Calculated properties

Q: What does transition-state theory on rev-vdW-DF2//r2SCAN+rVV10 give for bis(ethylcyclopentadienyl)ruthenium adsorbed on a full inhibitor layer of 1,2,4-triazole (bound by triazole → C2H3N3*; 3.8 per nm²) on bare Ru(0001) surface (at a gas pressure of 10 Pa, in a 1.57 nm² simulation cell) (remark: not checked against measurements; with estimated vibrations)?
A: The base-10 logarithm of the equilibrium fractional coverage of the intact adsorbate at 250 °C, without reactions is -8.4.

Task: estimate the rev-vdW-DF2 result for Ge on Sn's site in free-standing monolayer 1T-SnSe2 (remark: not checked against measurements).
Answer: formation energy when neutral (from diamond-structure Ge and α-Sn) 0.77 eV

Task: estimate the r2SCAN+rVV10//rev-vdW-DF2 result for SiCl2CH3 adsorbed on Si-terminated Mo3Si(110) (remark: the same calculation in rev-vdW-DF2 missed its lab check).
Answer: formation energy relative to CH₄(g), SiH₄(g), HCl(g) and H₂(g) -2.66 eV

Task: estimate the HSE06 ΔSCF on HSE06+D3(BJ) geometries result for a Hf atom (bonded to 7 O at 1.99 to 2.26 Å; 2.2 Å into the amorphous HfO2 from the interface) in a stack of amorphous HfO2 on monolayer WSe2 (remark: atoms' shifts narrowly missed their lab check; one small model of the interface; the frozen core made Hf's shifts 21% too large in test molecules).
Answer: ΔBE(Hf 4f) vs. the amorphous HfO₂ interior mean 0.06 eV

Task: estimate the harmonic transition-state theory on r2SCAN+rVV10//rev-vdW-DF2 result for the reaction SiCl* + H* → HCl* + Si* on Mo/Si-terminated tetragonal MoSi2(110) (remark: the same calculation in rev-vdW-DF2 missed its lab check on barriers; only an estimate, as no saddle converged).
Answer: log10 of the forward rate constant in site⁻¹ s⁻¹ at 200 °C and unit coverages -0.6, log10 of the forward rate constant in site⁻¹ s⁻¹ at 300 °C and unit coverages 1.7, log10 of the forward rate constant in site⁻¹ s⁻¹ at 400 °C and unit coverages 3.4 and log10 of the reverse rate constant in s⁻¹ at 300 °C, per site at unit coverages 9.3

Task: estimate the LDA on r2SCAN+rVV10 geometries result for an isolated slab with 6 metal-atom layers built from bulk ferroelectric Pca21 HfO₂ in the (001) orientation (polar axis c, 1×2 cell, with 2 × (OH⁻ added on the positive face and H⁺ added on the negative face), doped with 1 La for Hf and 1 interstitial H per 52 Å² cell, dopants in the outermost cation layer at the polarization's negative face) (remark: not checked against measurements).
Answer: solution energy with chemical potentials set by H₂O, hexagonal La₂O₃ and monoclinic HfO₂ -2.518 eV per La

Q: What does r2SCAN give for the complex formed by interstitial N and a Si dopant on an Al site in wurtzite aluminum nitride in P6₃mc, hexagonal (lowest formation energy configuration for each q) (remark: not checked against measurements)?
A: The ε(+1/0) − E_v is 1.19 eV, the pressure coefficient of ε(+1/0) − E_V is -3 meV/GPa and the pressure dependence of the (+1/0) level depth below E_C, d(E_C − E_T)/dP is 45 meV/GPa.

Task: estimate the r2SCAN result for Mo on the Si site at the (110) twin boundary in MnP-type NiSi (Si substitutional site, 1.9 Å off the boundary plane, 1 solute/0.68 nm²) (remark: not checked against measurements).
Answer: E_seg relative to a substitutional site in bulk NiSi (negative if bound) -0.57 eV

Task: estimate the RPBE//rev-vdW-DF2 result for N₂(ads) on (Co,Si)-terminated CoSi(100) with SiCl(ads) already present at 9.4 nm⁻² (cell cross-section 1.17 nm^2) (remark: the same calculation in rev-vdW-DF2 missed its lab check on clean surfaces; it binds differently on the clean surface).
Answer: E_ads − E_ads(clean surface), positive if weaker 0.63 eV

Task: estimate the RPBE//rev-vdW-DF2 result for SiF₂I₂* → SiFI₂* + F* on the Si-terminated C54-TiSi₂(111) surface (remark: not checked against measurements).
Answer: ΔE of reaction with adsorbates at infinite separation -0.37 eV

Task: estimate the DD-PBE0 result for a defect of charge +2 consisting of holes self-trapped as a peroxide in an amorphous oxide of indium, gallium and zinc in the atomic ratio 4:2:3 (on atoms within a few Å of an O site at the top of the valence band, originally bonded to In at 2.10 Å, In at 2.11 Å, In at 2.17 Å, Zn at 2.34 Å, Fermi level at the conduction band minimum, against the perfect film) (remark: a learned potential made the glass; not checked against measurements, and a related check on crystals missed; one site in one model).
Answer: E_f (q = +2) 3.81 eV

Task: estimate the optB88-vdW//rev-vdW-DF2 result for the bond scission of adsorbed SiI₃CH₂CHCH₂ that gives CH₂CHCH₂* and SiI₃* on the Si-terminated (111) surface of CoSi₂ (remark: the same calculation in rev-vdW-DF2 missed its lab check).
Answer: transition-state energy relative to the adsorbed reactant 1.12 eV and E_TS relative to the gas-phase reactant 0.23 eV